At the DFT (r2SCAN) level, A15 NiV₃ shows a D_calc of 7.03 g/cc, a ΔE vs. competing phases of -41 meV/atom, a cohesive energy per atom of 4.84 eV atom⁻¹ and a D(EF) of 0.96 per eV per atom.
According to DFT (r2SCAN), orthorhombic Er₂CrFe₂Ge₅ (erbium chromium iron germanide) (No. 72) has a D_calc of 8.52 g/cc, a ΔE vs. competing phases of 58 meV/atom and a D(EF) of 0.31 per eV per atom.
According to r2SCAN+U+rVV10, triclinic W₂MoO₇ (tungsten molybdenum oxide) (No. 2) has a D_calc of 8.20 g/cc and a ΔE vs. competing phases of 32 meV/atom.
At the DFT (r2SCAN) level, orthorhombic SrTiCu intermetallic (No. 63) shows a D_calc of 3.92 g/cc, a ΔE vs. competing phases of 146 meV/atom, a cohesive energy per atom of 3.41 eV atom⁻¹ and a D(EF) of 0.58 per eV per atom.
At the DFT (r2SCAN) level, cubic Rh₂BeSi (rhodium beryllium silicide) (No. 225) shows a D_calc of 8.75 g/cc, a ΔE vs. competing phases of 6 meV/atom, a cohesive energy per atom of 5.69 eV atom⁻¹ and a D(EF) of 0.23 per eV per atom.
According to DFT (r2SCAN), RbNaZn2Se3 (C2/m) (no spin) has a D_calc of 4.15 g/cc and a cohesive energy per atom of 2.81 eV atom⁻¹.
According to DFT (r2SCAN), rhombohedral LiBiO₃ (lithium bismuth oxide) (No. 148) has a D_calc of 7.05 g/cc, a ΔE vs. competing phases of 47 meV/atom and a cohesive energy per atom of 3.77 eV atom⁻¹.
At the r2SCAN+rVV10 level, tetragonal CuF₅Mg₃Sb (No. 125) shows a D_calc of 4.31 g/cc, a ΔE vs. competing phases of 231 meV/atom, a cohesive energy per atom of 4.40 eV atom⁻¹ and a D(EF) of 0.08 per eV per atom.
At the r2SCAN+U+rVV10 level, triclinic Mn(O₂)(SO₄)·7H₂O (No. 2) shows a D_calc of 2.05 g/cc and a ΔE vs. competing phases of 47 meV/atom.
Experimentally, V3O5 (P2/c) has a density of 4.73 g/cm³. According to r2SCAN+U, orthorhombic V₃O₅ (vanadium oxide) (No. 63) has a D_calc of 4.32 g/cc, a ΔE vs. competing phases of 14 meV/atom and a D(EF) of 0.27 per eV per atom.
According to r2SCAN+rVV10, monoclinic ZnRh₂SnO₆ (zinc rhodium tin oxide) (No. 8) (nonmagnetic calculation) has a D_calc of 7.14 g/cc and a cohesive energy per atom of 4.74 eV atom⁻¹.
According to r2SCAN+rVV10, triclinic Cu₂Fe₂WS₅ (copper iron tungsten sulfide) (No. 2) has a D_calc of 5.65 g/cc, a ΔE vs. competing phases of 91 meV/atom, a cohesive energy per atom of 4.70 eV atom⁻¹ and a D(EF) of 0.17 per eV per atom.